{"compound": "CuAl2", "space_group": "I4/mcm", "system": "free-standing 0.57 nm thick (110) film, 5 atomic layers, both faces Al-terminated and cut 1.35 Å above the next Al layer, with 4.9 H atoms/nm² adsorbed in an ordered layer on the top face, 300 K, current along [001]", "method": "DFT-r2SCAN", "remark": "not checked against measurements", "G_ball/W [G₀/nm]": 5.07, "Sharvin conductance per unit cross section G_Sh/A [×10¹⁵ S/m²]": 0.694, "Sharvin conductance per unit area relative to the bulk value": 0.623, "conductivity ratio σ/σ_bulk assuming equal, constant relaxation times": 0.360, "fraction of the adsorbate-free film's ballistic conductance along the same lattice direction": 0.780}
{"compound": "molybdenum", "space_group": "Im-3m, cubic", "system": "freestanding 1.18-nm-thick (111)-oriented thin film, 13-monolayer film, J ∥ [10-1], 300 K", "method": "DFT-r2SCAN", "remark": "not checked against measurements", "G_ball/W [G₀/nm]": 7.25, "Sharvin conductance per unit cross section G_Sh/A [×10¹⁵ S/m²]": 0.475, "Sharvin conductance per unit area relative to the bulk value": 0.413, "conductivity ratio σ/σ_bulk assuming equal, constant relaxation times": 0.141}
{"compound": "iridium", "space_group": "Fm-3m, cubic", "system": "freestanding 1.09-nm-thick (110)-oriented thin film, 8-monolayer film, J ∥ [001], 300 K", "method": "PBEsol + non-self-consistent spin-orbit coupling on rescaled r2SCAN geometries", "remark": "not checked against measurements; a lower magnetic state may have been missed; functionals differ widely on its moments", "G_ball/W [G₀/nm]": 14.5, "Sharvin conductance per unit cross section G_Sh/A [×10¹⁵ S/m²]": 1.03, "Sharvin conductance per unit area relative to the bulk value": 0.531, "conductivity ratio σ/σ_bulk assuming equal, constant relaxation times": 0.263}
{"compound": "scandium trialuminide", "space_group": "Pm-3m, cubic", "system": "freestanding 0.71-nm-thick (111)-oriented thin film, 3 atomic planes, ordered array of 3.5 F adatoms per nm² on the upper surface, at 300 K, current flow in the [1-21] direction", "method": "RPBE on rescaled r2SCAN geometries", "remark": "not checked against measurements", "ballistic electrical conductance per unit width with a rigid -0.2 eV shift of the Fermi level [G₀/nm]": 3.30, "ballistic electrical conductance per unit width with a rigid -0.1 eV shift of the Fermi level [G₀/nm]": 2.54, "ballistic electrical conductance per unit width with a rigid +0.1 eV shift of the Fermi level [G₀/nm]": 3.43, "ballistic electrical conductance per unit width with a rigid +0.2 eV shift of the Fermi level [G₀/nm]": 3.64}
{"compound": "rhodium aluminide", "space_group": "Pm-3m, cubic", "system": "freestanding 0.74-nm-thick (100)-oriented thin film, 5 atomic layers, Al-terminated on both sides, T = 300 K, transport along [011]", "method": "DFT-r2SCAN", "remark": "not checked against measurements; magnetic here, unlike the bulk, perhaps spuriously; functionals differ widely on its moments", "G_ball/W [G₀/nm]": 6.50, "Sharvin conductance per unit cross section G_Sh/A [×10¹⁵ S/m²]": 0.677, "Sharvin conductance per unit area relative to the bulk value": 1.64, "conductivity ratio σ/σ_bulk assuming equal, constant relaxation times": 0.964, "ballistic conductance fraction max(G↑, G↓)/(G↑ + G↓) [%]": 50}
{"compound": "tungsten silicide", "space_group": "I4/mmm, tetragonal", "system": "freestanding 0.68-nm-thick (110)-oriented thin film, 3 atomic planes, ordered array of 5.6 H adatoms per nm² on the upper surface, at 300 K, current flow in the [1-10] direction", "method": "RPBE on rescaled r2SCAN geometries", "remark": "not checked against measurements", "G_ball/W [G₀/nm]": 3.81, "Sharvin conductance per unit cross section G_Sh/A [×10¹⁵ S/m²]": 0.429, "Sharvin conductance per unit area relative to the bulk value": 3.23, "conductivity ratio σ/σ_bulk assuming equal, constant relaxation times": 1.11, "fraction of the adsorbate-free film's ballistic conductance along the same lattice direction": 0.521}
{"compound": "ruthenium monosilicide", "space_group": "Pm-3m, cubic", "system": "freestanding 1.24-nm-thick (110)-oriented thin film, 6-monolayer film, J ∥ [001], 300 K", "method": "DFT-r2SCAN", "remark": "not checked against measurements", "G_ball/W [G₀/nm]": 11.8, "Sharvin conductance per unit cross section G_Sh/A [×10¹⁵ S/m²]": 0.737, "Sharvin conductance per unit area relative to the bulk value": 1.70, "conductivity ratio σ/σ_bulk assuming equal, constant relaxation times": 1.26}
{"compound": "NbAs", "space_group": "I41md", "system": "free-standing 0.59 nm thick (001) film, 4 atomic layers, unlike faces with the top one Nb-terminated, with 8.3 F atoms/nm² adsorbed in an ordered layer on the top face, 300 K, current along the more conductive in-plane <100> axis", "method": "PBEsol on rescaled r2SCAN geometries", "remark": "not checked against measurements; functionals differ widely on its moments", "ballistic electrical conductance per unit width with a rigid -0.2 eV shift of the Fermi level [G₀/nm]": 6.26, "ballistic electrical conductance per unit width with a rigid -0.1 eV shift of the Fermi level [G₀/nm]": 6.11, "ballistic electrical conductance per unit width with a rigid +0.1 eV shift of the Fermi level [G₀/nm]": 5.32, "ballistic electrical conductance per unit width with a rigid +0.2 eV shift of the Fermi level [G₀/nm]": 3.77}
{"compound": "niobium disilicide", "space_group": "P6₂22, hexagonal", "system": "freestanding 0.22-nm-thick (0001)-oriented thin film, 1 monolayer, 300 K, transport along [10-10]", "method": "PBEsol on rescaled r2SCAN geometries", "remark": "not checked against measurements; another spin state competes", "ballistic electrical conductance per unit width with a rigid -0.2 eV shift of the Fermi level [G₀/nm]": 5.02, "ballistic electrical conductance per unit width with a rigid -0.1 eV shift of the Fermi level [G₀/nm]": 5.77, "ballistic electrical conductance per unit width with a rigid +0.1 eV shift of the Fermi level [G₀/nm]": 4.90, "ballistic electrical conductance per unit width with a rigid +0.2 eV shift of the Fermi level [G₀/nm]": 4.32}
{"compound": "RuAl", "space_group": "Pm-3m", "system": "free-standing 0.75 nm thick (100) film, 5 atomic layers, both faces Al-terminated, with 5.6 Cl atoms/nm² adsorbed in an ordered layer on the top face, 300 K, current along [010]", "method": "PBEsol on rescaled r2SCAN geometries", "remark": "not checked against measurements", "G_ball/W [G₀/nm]": 5.92, "Sharvin conductance per unit cross section G_Sh/A [×10¹⁵ S/m²]": 0.616, "Sharvin conductance per unit area relative to the bulk value": 0.481, "conductivity ratio σ/σ_bulk assuming equal, constant relaxation times": 0.440, "fraction of the adsorbate-free film's ballistic conductance along the same lattice direction": 1.21}
{"compound": "MoSi2", "space_group": "I4/mmm", "system": "free-standing 1.36 nm thick (110) film, 6 atomic layers, 300 K, current along [1-1-1]", "method": "DFT-r2SCAN", "remark": "not checked against measurements", "ballistic electrical conductance per unit width with a rigid -0.2 eV shift of the Fermi level [G₀/nm]": 5.01, "ballistic electrical conductance per unit width with a rigid -0.1 eV shift of the Fermi level [G₀/nm]": 4.75, "ballistic electrical conductance per unit width with a rigid +0.1 eV shift of the Fermi level [G₀/nm]": 5.81, "ballistic electrical conductance per unit width with a rigid +0.2 eV shift of the Fermi level [G₀/nm]": 6.13}
{"compound": "titanium(III) nitride", "space_group": "Fm-3m, cubic", "system": "freestanding 4.02-nm-thick (100)-oriented thin film, 19-monolayer film, J ∥ [011], 300 K", "method": "RPBE on rescaled r2SCAN geometries", "remark": "not checked against measurements", "G_ball/W [G₀/nm]": 62.1, "Sharvin conductance per unit cross section G_Sh/A [×10¹⁵ S/m²]": 1.19, "Sharvin conductance per unit area relative to the bulk value": 0.964, "conductivity ratio σ/σ_bulk assuming equal, constant relaxation times": 0.924}
{"compound": "osmium", "space_group": "P6₃/mmc, hexagonal", "system": "freestanding 0.41-nm-thick (11-20)-oriented thin film, 3-monolayer film, J ∥ [0001], 300 K", "method": "DFT-r2SCAN", "remark": "not checked against measurements; magnetic here, unlike the bulk, perhaps spuriously; functionals differ widely on its moments; another spin state competes", "G_ball/W [G₀/nm]": 3.95, "Sharvin conductance per unit cross section G_Sh/A [×10¹⁵ S/m²]": 0.745, "Sharvin conductance per unit area relative to the bulk value": 0.518, "conductivity ratio σ/σ_bulk assuming equal, constant relaxation times": 0.258, "ballistic conductance fraction max(G↑, G↓)/(G↑ + G↓) [%]": 50}
{"compound": "IrSi", "space_group": "Pnma", "system": "free-standing 0.55 nm thick (100) film, 6 atomic layers, both faces Si-terminated and cut 1.00 Å above the next Ir layer, 300 K, current along [001]", "method": "RPBE on rescaled r2SCAN geometries", "remark": "not checked against measurements", "G_ball/W [G₀/nm]": 3.06, "Sharvin conductance per unit cross section G_Sh/A [×10¹⁵ S/m²]": 0.424, "Sharvin conductance per unit area relative to the bulk value": 1.31, "conductivity ratio σ/σ_bulk assuming equal, constant relaxation times": 1.54}
{"compound": "platinum", "space_group": "Fm-3m, cubic", "system": "freestanding 0.9-nm-thick (111)-oriented thin film, 4-monolayer film, J ∥ [10-1], 300 K", "method": "RPBE on rescaled PBEsol geometries", "remark": "not checked against measurements", "G_ball/W [G₀/nm]": 21.5, "Sharvin conductance per unit cross section G_Sh/A [×10¹⁵ S/m²]": 1.81, "Sharvin conductance per unit area relative to the bulk value": 0.900, "conductivity ratio σ/σ_bulk assuming equal, constant relaxation times": 0.790}
{"compound": "molybdenum monophosphide", "space_group": "P-6m2, hexagonal", "system": "freestanding 0.8-nm-thick (0001)-oriented thin film, 5 atomic layers, Mo-terminated on both sides, T = 300 K, transport along [1-100]", "method": "PBEsol on rescaled r2SCAN geometries", "remark": "not checked against measurements; functionals differ widely on its moments", "ballistic electrical conductance per unit width with a rigid -0.2 eV shift of the Fermi level [G₀/nm]": 9.55, "ballistic electrical conductance per unit width with a rigid -0.1 eV shift of the Fermi level [G₀/nm]": 9.68, "ballistic electrical conductance per unit width with a rigid +0.1 eV shift of the Fermi level [G₀/nm]": 9.21, "ballistic electrical conductance per unit width with a rigid +0.2 eV shift of the Fermi level [G₀/nm]": 7.13}
{"compound": "IrAl intermetallic", "space_group": "Pm-3m, cubic", "system": "freestanding 0.43-nm-thick (111)-oriented thin film, 5 atomic layers, Al-terminated on both sides, T = 300 K, transport along [10-1]", "method": "PBEsol on rescaled r2SCAN geometries", "remark": "not checked against measurements", "G_ball/W [G₀/nm]": 4.27, "Sharvin conductance per unit cross section G_Sh/A [×10¹⁵ S/m²]": 0.766, "Sharvin conductance per unit area relative to the bulk value": 2.39, "conductivity ratio σ/σ_bulk assuming equal, constant relaxation times": 1.46}
{"compound": "nickel monoaluminide", "space_group": "Pm-3m, cubic", "system": "freestanding 1.21-nm-thick (110)-oriented thin film, 6 atomic planes, ordered array of 8.6 Cl adatoms per nm² on the upper surface, at 300 K, current flow in the [1-10] direction", "method": "RPBE on rescaled r2SCAN geometries", "remark": "not checked against measurements; the adsorbed atoms are so close that they probably repel and overlap", "ballistic electrical conductance per unit width with a rigid -0.2 eV shift of the Fermi level [G₀/nm]": 9.47, "ballistic electrical conductance per unit width with a rigid -0.1 eV shift of the Fermi level [G₀/nm]": 9.81, "ballistic electrical conductance per unit width with a rigid +0.1 eV shift of the Fermi level [G₀/nm]": 11.4, "ballistic electrical conductance per unit width with a rigid +0.2 eV shift of the Fermi level [G₀/nm]": 11.2}
{"compound": "cobalt disilicide", "space_group": "Fm-3m, cubic", "system": "freestanding 0.61-nm-thick (111)-oriented thin film, 6-atomic-layer slab, both surfaces Si-terminated, unrelaxed spacing of 0.77 Å to the subsurface Co layer, ordered H adlayer (8.2 atoms/nm²) on the top surface, T = 300 K, transport along [1-21]", "method": "RPBE on rescaled r2SCAN geometries", "remark": "not checked against measurements", "ballistic electrical conductance per unit width with a rigid -0.2 eV shift of the Fermi level [G₀/nm]": 5.75, "ballistic electrical conductance per unit width with a rigid -0.1 eV shift of the Fermi level [G₀/nm]": 5.02, "ballistic electrical conductance per unit width with a rigid +0.1 eV shift of the Fermi level [G₀/nm]": 3.95, "ballistic electrical conductance per unit width with a rigid +0.2 eV shift of the Fermi level [G₀/nm]": 4.03}
{"compound": "TaN", "space_group": "P-6m2", "system": "free-standing 1.27 nm thick (10-10) film, 10 atomic layers, unlike faces with the top one Ta-terminated, 300 K, current along [1-210]", "method": "DFT-r2SCAN", "remark": "not checked against measurements; a slightly lower magnetic state may exist", "G_ball/W [G₀/nm]": 8.26, "Sharvin conductance per unit cross section G_Sh/A [×10¹⁵ S/m²]": 0.503, "Sharvin conductance per unit area relative to the bulk value": 14.1, "conductivity ratio σ/σ_bulk assuming equal, constant relaxation times": 13.4}
{"compound": "cobalt metal", "space_group": "P6₃/mmc, hexagonal", "system": "freestanding 0.2-nm-thick (0001)-oriented thin film, 1 monolayer, 300 K, transport along [11-20]", "method": "r2SCAN on rescaled PBEsol geometries", "remark": "not checked against measurements", "ballistic electrical conductance per unit width with a rigid -0.2 eV shift of the Fermi level [G₀/nm]": 6.32, "ballistic electrical conductance per unit width with a rigid -0.1 eV shift of the Fermi level [G₀/nm]": 6.53, "ballistic electrical conductance per unit width with a rigid +0.1 eV shift of the Fermi level [G₀/nm]": 5.94, "ballistic electrical conductance per unit width with a rigid +0.2 eV shift of the Fermi level [G₀/nm]": 5.82}
{"compound": "elemental ruthenium", "space_group": "P6₃/mmc, hexagonal", "system": "freestanding 1.17-nm-thick (10-10)-oriented thin film, [1-210] transport at 300 K, ordered nitrogen adlayer of 8.7 atoms per nm² on top of a slab of 10 atomic layers, each face cut at a plane of ruthenium 0.78 Å above the next plane", "method": "RPBE on rescaled r2SCAN geometries", "remark": "not checked against measurements; functionals differ widely on its moments", "ballistic electrical conductance per unit width with a rigid -0.2 eV shift of the Fermi level [G₀/nm]": 15.8, "ballistic electrical conductance per unit width with a rigid -0.1 eV shift of the Fermi level [G₀/nm]": 16.9, "ballistic electrical conductance per unit width with a rigid +0.1 eV shift of the Fermi level [G₀/nm]": 17.7, "ballistic electrical conductance per unit width with a rigid +0.2 eV shift of the Fermi level [G₀/nm]": 19.1}
{"compound": "titanium disilicide", "space_group": "Fddd, orthorhombic", "system": "freestanding 0.64-nm-thick (001)-oriented thin film, a < b < c, 3 atomic layers thick, T = 300 K, transport along [1-10]", "method": "PBEsol on rescaled r2SCAN geometries", "remark": "not checked against measurements", "ballistic electrical conductance per unit width with a rigid -0.2 eV shift of the Fermi level [G₀/nm]": 4.49, "ballistic electrical conductance per unit width with a rigid -0.1 eV shift of the Fermi level [G₀/nm]": 4.54, "ballistic electrical conductance per unit width with a rigid +0.1 eV shift of the Fermi level [G₀/nm]": 4.89, "ballistic electrical conductance per unit width with a rigid +0.2 eV shift of the Fermi level [G₀/nm]": 5.28}
{"compound": "CoSi", "space_group": "P213", "system": "free-standing 0.44 nm thick (100) film, 8 atomic layers, both faces Co/Si-terminated and cut 0.87 Å above the next Co/Si layer, 300 K, current along the more conductive in-plane <100> axis", "method": "PBEsol on rescaled r2SCAN geometries", "remark": "not checked against measurements; the relaxation wasn't fully converged; functionals differ widely on its moments", "ballistic electrical conductance per unit width with a rigid -0.2 eV shift of the Fermi level [G₀/nm]": 2.42, "ballistic electrical conductance per unit width with a rigid -0.1 eV shift of the Fermi level [G₀/nm]": 1.74, "ballistic electrical conductance per unit width with a rigid +0.1 eV shift of the Fermi level [G₀/nm]": 2.05, "ballistic electrical conductance per unit width with a rigid +0.2 eV shift of the Fermi level [G₀/nm]": 2.74}